Simulation summary

1. C15 Fe$_{2}$Hf(311) surface: DFT (r2SCAN) (remark: on (311), O next to Hf, H to Fe and Hf) r2SCAN E$_{act}$ for H$_{2}$O_ads dissociation 0.20 eV, transition-state energy E$_{TS}$ for dissociative adsorption of H$_{2}$O (r²SCAN) -0.873 eV
2. orthorhombic Dy$_{4}$AsTe$_{3}$(201) surface (Cmmm, orthorhombic): DFT (r2SCAN) (remark: on (201), O next to Dy, H to As and Dy) r2SCAN E$_{act}$ for H$_{2}$O_ads dissociation 0.70 eV, transition-state energy E$_{TS}$ for dissociative adsorption of H$_{2}$O (r²SCAN) -0.131 eV
3. orthorhombic Nb$_{4}$SiC$_{2}$(130) surface (Cmcm, orthorhombic): DFT (r2SCAN) (remark: on (130), next to Nb) r2SCAN E$_{act}$ for H$_{2}$O_ads dissociation 0.42 eV, dissociative chemisorption energy of H$_{2}$O with fragments on neighbouring sites at the r²SCAN level -2.13 eV, transition-state energy E$_{TS}$ for dissociative adsorption of H$_{2}$O (r²SCAN) -0.339 eV
4. cubic TaTi$_{7}$N$_{8}$(100) surface (Fm$\bar{3}$m, cubic): DFT (r2SCAN) (remark: on the Ti3TaN4 side of (100), O next to Ta, H to N and Ta) r2SCAN E$_{act}$ for H$_{2}$O_ads dissociation 0.34 eV, transition-state energy E$_{TS}$ for dissociative adsorption of H$_{2}$O (r²SCAN) -0.357 eV
5. tetragonal Ni$_{2}$Mn(116) surface (I4$_{1}$/amd, tetragonal): DFT (r2SCAN) (remark: on (116), O next to Mn, H to Mn and Ni) r2SCAN E$_{act}$ for H$_{2}$O_ads dissociation 0.68 eV, kinetic barrier to dissociative adsorption of H$_{2}$O gas with the r2SCAN meta-GGA 0.12 eV, transition-state energy E$_{TS}$ for dissociative adsorption of H$_{2}$O (r²SCAN) 0.117 eV
6. ZrTa2AlC2 (P63/mmc), (10-10) surface: DFT (r2SCAN) (remark: on (10−10), next to Ta) r2SCAN E$_{act}$ for H$_{2}$O_ads dissociation 0.37 eV, transition-state energy E$_{TS}$ for dissociative adsorption of H$_{2}$O (r²SCAN) -0.409 eV
7. GdAu (Cmcm), (010) surface: DFT (r2SCAN) (remark: on (010), O next to Gd, H to Au and Gd) r2SCAN E$_{act}$ for H$_{2}$O_ads dissociation 0.14 eV, transition-state energy E$_{TS}$ for dissociative adsorption of H$_{2}$O (r²SCAN) -0.773 eV
8. tetragonal TiHfN$_{2}$(001) surface (P4/mmm, tetragonal): DFT (r2SCAN) (remark: on the TiN side of (001), O next to Ti, H to N and Ti) r2SCAN E$_{act}$ for H$_{2}$O_ads dissociation 0.15 eV, transition-state energy E$_{TS}$ for dissociative adsorption of H$_{2}$O (r²SCAN) -0.568 eV
9. tetragonal Cu$_{8}$Ge(301) surface (I4/mmm, tetragonal): DFT (r2SCAN) (remark: on (301), next to Cu) r2SCAN E$_{act}$ for H$_{2}$O_ads dissociation 1.23 eV, kinetic barrier to dissociative adsorption of H$_{2}$O gas with the r2SCAN meta-GGA 0.89 eV, dissociative chemisorption energy of H$_{2}$O with fragments on neighbouring sites at the r²SCAN level -0.50 eV, transition-state energy E$_{TS}$ for dissociative adsorption of H$_{2}$O (r²SCAN) 0.893 eV
10. cubic NiFe$_{7}$(110) surface (Im$\bar{3}$m, cubic): DFT (r2SCAN) (remark: on the Fe side of (110), next to Fe) r2SCAN E$_{act}$ for H$_{2}$O_ads dissociation 0.48 eV, kinetic barrier to dissociative adsorption of H$_{2}$O gas with the r2SCAN meta-GGA 0.03 eV, dissociative chemisorption energy of H$_{2}$O with fragments on neighbouring sites at the r²SCAN level -1.65 eV, transition-state energy E$_{TS}$ for dissociative adsorption of H$_{2}$O (r²SCAN) 0.028 eV
11. NbPtSi (Pnma), (210) surface: DFT (r2SCAN) (remark: on (210), O next to Nb, H to Pt) r2SCAN E$_{act}$ for H$_{2}$O_ads dissociation 0.50 eV, dissociative chemisorption energy of H$_{2}$O with fragments on neighbouring sites at the r²SCAN level -1.62 eV, transition-state energy E$_{TS}$ for dissociative adsorption of H$_{2}$O (r²SCAN) -0.571 eV
12. Tb2Cd7 (P-3m1), (0001) surface: DFT (r2SCAN) (remark: on (0001), O next to Tb, H to Cd and Tb) r2SCAN E$_{act}$ for H$_{2}$O_ads dissociation 0.91 eV, kinetic barrier to dissociative adsorption of H$_{2}$O gas with the r2SCAN meta-GGA 0.64 eV, transition-state energy E$_{TS}$ for dissociative adsorption of H$_{2}$O (r²SCAN) 0.637 eV
13. tetragonal Al$_{2}$Ru$_{2}$LaB(001) surface (P4/mmm, tetragonal): DFT (r2SCAN) (remark: on the La side of (001), next to La) r2SCAN E$_{act}$ for H$_{2}$O_ads dissociation 0.10 eV, transition-state energy E$_{TS}$ for dissociative adsorption of H$_{2}$O (r²SCAN) -0.637 eV
14. orthorhombic TiAsTe(011) surface (Immm, orthorhombic): DFT (r2SCAN) (remark: on (011), O next to Ti, H to As) r2SCAN E$_{act}$ for H$_{2}$O_ads dissociation 1.26 eV, kinetic barrier to dissociative adsorption of H$_{2}$O gas with the r2SCAN meta-GGA 0.81 eV, transition-state energy E$_{TS}$ for dissociative adsorption of H$_{2}$O (r²SCAN) 0.809 eV
15. hexagonal Ni$_{2}$Si$_{3}$(10$\bar{1}$3) surface (P6$_{3}$/mmc, hexagonal): DFT (r2SCAN) (remark: on (10−13), next to Si) r2SCAN E$_{act}$ for H$_{2}$O_ads dissociation 0.38 eV, transition-state energy E$_{TS}$ for dissociative adsorption of H$_{2}$O (r²SCAN) -0.322 eV
16. cubic AgCu$_{7}$(111) surface (Fm$\bar{3}$m, cubic): DFT (r2SCAN) (remark: on the Cu side of (111), next to Cu) r2SCAN E$_{act}$ for H$_{2}$O_ads dissociation 1.14 eV, kinetic barrier to dissociative adsorption of H$_{2}$O gas with the r2SCAN meta-GGA 0.82 eV, dissociative chemisorption energy of H$_{2}$O with fragments on neighbouring sites at the r²SCAN level -0.28 eV, transition-state energy E$_{TS}$ for dissociative adsorption of H$_{2}$O (r²SCAN) 0.822 eV
17. hexagonal Cu$_{2}$CaSi(0001) surface (P6$_{3}$/mmc, hexagonal): DFT (r2SCAN) (remark: on the Ca side of (0001), next to Ca) r2SCAN E$_{act}$ for H$_{2}$O_ads dissociation 0.13 eV, dissociative chemisorption energy of H$_{2}$O with fragments on neighbouring sites at the r²SCAN level -3.29 eV, transition-state energy E$_{TS}$ for dissociative adsorption of H$_{2}$O (r²SCAN) -0.633 eV
18. orthorhombic IrZrHf(111) surface (Fmmm, orthorhombic): DFT (r2SCAN) (remark: on (111), O next to Zr, H to Ir and Zr) r2SCAN E$_{act}$ for H$_{2}$O_ads dissociation 0.17 eV, transition-state energy E$_{TS}$ for dissociative adsorption of H$_{2}$O (r²SCAN) -0.937 eV
19. Mn5Ge (Cmmm), (010) surface: DFT (r2SCAN) (remark: on the Mn side of (010), nearest to Mn) r2SCAN E$_{act}$ for H$_{2}$O_ads dissociation 0.38 eV, transition-state energy E$_{TS}$ for dissociative adsorption of H$_{2}$O (r²SCAN) -0.215 eV
20. tetragonal In$_{6}$Ni$_{4}$La(110) surface (I$\bar{4}$2m, tetragonal): DFT (r2SCAN) (remark: on the LaNi2In2 side of (110), O next to La, H to La and Ni) r2SCAN E$_{act}$ for H$_{2}$O_ads dissociation 0.44 eV, transition-state energy E$_{TS}$ for dissociative adsorption of H$_{2}$O (r²SCAN) -0.506 eV, dissociative chemisorption energy of H$_{2}$O with fragments on neighbouring sites at the r²SCAN level -1.81 eV
21. CuBe3S4 (I-42m), (102) surface: DFT (r2SCAN) (remark: on (102), O next to Be, H to S) r2SCAN E$_{act}$ for H$_{2}$O_ads dissociation 0.87 eV, transition-state energy E$_{TS}$ for dissociative adsorption of H$_{2}$O (r²SCAN) -0.375 eV, dissociative chemisorption energy of H$_{2}$O with fragments on neighbouring sites at the r²SCAN level -0.44 eV
22. orthorhombic Pb$_{5}$Ir$_{3}$La$_{2}$(101) surface (Ibam, orthorhombic): DFT (r2SCAN) (remark: on (101), O next to La, H to Ir and La) r2SCAN E$_{act}$ for H$_{2}$O_ads dissociation 0.57 eV, transition-state energy E$_{TS}$ for dissociative adsorption of H$_{2}$O (r²SCAN) -0.201 eV
23. hexagonal Ti$_{2}$SiC(10$\bar{1}$0) surface (P6$_{3}$/mmc, hexagonal): DFT (r2SCAN) (remark: on (10−10), O next to Ti, H to C and Ti) r2SCAN E$_{act}$ for H$_{2}$O_ads dissociation 0.45 eV, transition-state energy E$_{TS}$ for dissociative adsorption of H$_{2}$O (r²SCAN) -0.508 eV
24. tetragonal Rh$_{4}$SrGe$_{6}$(112) surface (I$\bar{4}$2m, tetragonal): DFT (r2SCAN) (remark: on the SrGe side of (112), O next to Sr, H to Rh and Sr) r2SCAN E$_{act}$ for H$_{2}$O_ads dissociation 0.56 eV, transition-state energy E$_{TS}$ for dissociative adsorption of H$_{2}$O (r²SCAN) -0.384 eV
25. monoclinic Pt$_{3}$Si(110) surface: DFT (r2SCAN) (remark: on (110), O next to Si, H to Pt) r2SCAN E$_{act}$ for H$_{2}$O_ads dissociation 0.58 eV, kinetic barrier to dissociative adsorption of H$_{2}$O gas with the r2SCAN meta-GGA 0.12 eV, dissociative chemisorption energy of H$_{2}$O with fragments on neighbouring sites at the r²SCAN level -0.93 eV, transition-state energy E$_{TS}$ for dissociative adsorption of H$_{2}$O (r²SCAN) 0.115 eV
26. CaF2-type NiSi$_{2}$(111) surface: DFT (r2SCAN) (remark: on (111), O next to Si, H to Ni) r2SCAN E$_{act}$ for H$_{2}$O_ads dissociation 0.44 eV, kinetic barrier to dissociative adsorption of H$_{2}$O gas with the r2SCAN meta-GGA 0.19 eV, transition-state energy E$_{TS}$ for dissociative adsorption of H$_{2}$O (r²SCAN) 0.187 eV
27. rhombohedral Hf$_{3}$N(11$\bar{2}$3) surface (R$\bar{3}$c, rhombohedral): DFT (r2SCAN) (remark: on (11−23), nearest to Hf) r2SCAN E$_{act}$ for H$_{2}$O_ads dissociation 0.06 eV
28. Hf2CoIn (C2/m), (001) surface: DFT (r2SCAN) (remark: on the Hf side of (001), O nearest to Hf, H to Co) r2SCAN E$_{act}$ for H$_{2}$O_ads dissociation 0.17 eV
29. orthorhombic In$_{2}$Sc(010) surface (Cmmm, orthorhombic): DFT (r2SCAN) (remark: on (010), O next to Sc, H to In and Sc) r2SCAN E$_{act}$ for H$_{2}$O_ads dissociation 0.79 eV, transition-state energy E$_{TS}$ for dissociative adsorption of H$_{2}$O (r²SCAN) -0.11 eV
30. orthorhombic Zr$_{4}$BN$_{2}$(130) surface (Cmcm, orthorhombic): DFT (r2SCAN) (remark: on (130), O nearest to Zr, H to B) r2SCAN E$_{act}$ for H$_{2}$O_ads dissociation 0.11 eV
31. cubic BeCo(110) surface (Pm$\bar{3}$m, cubic): DFT (r2SCAN) (remark: on (110), nearest to Be) r2SCAN E$_{act}$ for H$_{2}$O_ads dissociation 0.46 eV, transition-state energy E$_{TS}$ for dissociative adsorption of H$_{2}$O (r²SCAN) -0.19 eV, dissociative chemisorption energy of H$_{2}$O with fragments on neighbouring sites at the r²SCAN level -2.11 eV
32. tetragonal PdNi$_{2}$Hf$_{2}$(201) surface (P4/mbm, tetragonal): DFT (r2SCAN) (remark: on (201), O next to Hf, H to Hf and Ni) r2SCAN E$_{act}$ for H$_{2}$O_ads dissociation 0.25 eV, transition-state energy E$_{TS}$ for dissociative adsorption of H$_{2}$O (r²SCAN) -0.791 eV